Calculated properties

r²SCAN predicts that LiVMoO₆ in Cm, monoclinic has a cell volume per atom of 11.6 Å^3/atom.
r2SCAN+rVV10 gives Sn₂(OH)Cl₂F₃ in P1, triclinic a theoretical density of 4.13 g/cc, a signed distance to the hull of all other phases (positive above) of 33 meV per atom and a cohesive energy of 3.80 eV/atom.
r2SCANh predicts that Sr₁₆Ti₆IrTaO₃₂ in P2/m, monoclinic has a calculated band gap in the presence of spin-orbit coupling of 1.93 eV, a theoretical density of 5.59 g/cc and a signed distance to the hull of all other phases (positive above) of -5 meV per atom.
HSE06 gives Zr2N2Te in Immm a calculated smallest direct gap of 1.28 eV and a calculated band gap in the presence of spin-orbit coupling of 1.08 eV.
RPBE gives the β-ThAs₂ (0 0 1) surface an E_ad of N using RPBE of 0.81 eV.
r²SCAN predicts that NbMo3B5 in Cmcm has a cell volume per atom of 9.9 Å^3/atom.
r²SCAN predicts that the KTl₃Cr₂V₂Cl₁₀F₂ (0 1 1) surface in P1, triclinic (remark: perhaps lowered by a distortion) has a γ_surf of 0.36 J/m2.
a search for surface states (r2SCAN) gives ordered BeSe₀.₇₅S₀.₂₅ in Pmn2₁, orthorhombic (remark: may differ on a face or cut of like energy) a calculated portion of the bandgap spanned by surface states of 0.25 eV, a calculated extent of occupied surface states into the band gap of 0.00 eV and a calculated extent of unoccupied surface states into the band gap of 0.25 eV.
r²SCAN predicts that SrLa2Se4 in I-42d has a calculated bandgap energy of 2.29 eV.
r2SCAN+rVV10 gives the TlBO₃ (0 1 0) surface in C2/c, monoclinic (remark: about 0.6 eV less on a face of like energy; the crystal distorts in a learned potential) a semilocal ionisation potential IP = E_vac − E_V of 7.35 eV and an electron affinity (semilocal DFT) of 5.83 eV.
r2SCAN+rVV10 gives Cr2Ge3O12 in P21/c a theoretical density of 5.21 g/cc, a signed distance to the hull of all other phases (positive above) of 106 meV per atom and a cohesive energy of 4.87 eV/atom.
r²SCAN gives CrMn₇Si₂B₃ in Pmmn, orthorhombic a magnetization M of 0.84 Bohr magnetons per atom.
r2SCAN+rVV10 gives Cs2K2Ba5O7 in P-3m1 a G-modulus of 16 GPa and a Young's modulus of 40 GPa.
HSE06 predicts that SrCaCuSF₃ in P4/nmm, tetragonal has a calculated smallest direct gap of 2.82 eV and a calculated band gap in the presence of spin-orbit coupling of 2.80 eV.
r2SCAN+rVV10 gives Zn₃WO₆ in I-42m, tetragonal a calculated bandgap energy of 2.28 eV.
r²SCAN gives the NdMnGe (0 0 1) surface in P4/nmm, tetragonal (slab: large) a hydrogen adsorption energy calculated with the r²SCAN functional of -0.58 eV, a nitrogen adsorption energy calculated with the r²SCAN functional of -0.88 eV and a r2SCAN-calculated ΔΔE_ads(H − N) of 0.30 eV.
r²SCAN gives Fe₃AlTe₂ in P6₃/mmc, hexagonal a cell volume per atom of 20.7 Å^3/atom.
PBE0 predicts that MgBe2(PO4)2 in C2/c has a cell volume per atom of 11.1 Å^3/atom.
r²SCAN predicts that Na₂IrN in P-3m1, trigonal has a magnetization M of 0.00 Bohr magnetons per atom.
r2SCAN+rVV10 predicts that LaCuTe₂ in Pnma, orthorhombic has a G-modulus of 20 GPa and a Young's modulus of 54 GPa.
r2SCAN+rVV10 gives Ag₁₃Te in P-1, triclinic a G-modulus of 26 GPa and a Young's modulus of 71 GPa.
DD-RSH-CAM gives CO2 in Cmce a calculated DD-RSH-CAM direct–fundamental gap difference E_g,dir − E_g of 0.67 eV.
r2SCAN+rVV10 gives MgIn2SnSb4 in P-42m a cell volume per atom of 34.5 Å^3/atom.
r²SCAN predicts that Ni₂Tl₃ in P-3m1, trigonal has a cell volume per atom of 19.5 Å^3/atom.
HSE06 gives Y₂TcO₅ in I4/m, tetragonal a calculated bandgap energy of 1.92 eV.
HSE06 gives Pr₂TeSe₂ in I-42d, tetragonal (remark: 4f levels left out) a calculated smallest direct gap of 1.67 eV.
r²SCAN predicts that the BaCu₂Si₂ (1 0 2) surface in I4/mmm, tetragonal has a γ_surf of 0.77 J/m2.
r²SCAN gives Mn₅Ga₂Si in I4/mmm, tetragonal a minimum site-exchange energy of two unlike atoms of 0.19 eV.
r2SCAN+rVV10 predicts that Zn₁₁Fe₄PtI₃₂ in P1, triclinic has a cell volume per atom of 37.4 Å^3/atom.
r²SCAN predicts that YCo₄Si in Cmmm, orthorhombic has a theoretical density of 7.00 g/cc, a signed distance to the hull of all other phases (positive above) of 83 meV per atom, a cohesive energy of 4.90 eV/atom and a total DOS at the Fermi energy of 0.65 per eV per atom.
r²SCAN gives a neutral V vacancy in Gd2V2O2Se3 in P3m1 a ΔM_tot per vacancy of 1.82 μ_B.
r²SCAN predicts that rhombohedral Ca₃SiO₅ has a clamped-ion permittivity ε_∞ computed with the r2SCAN functional of 3.04.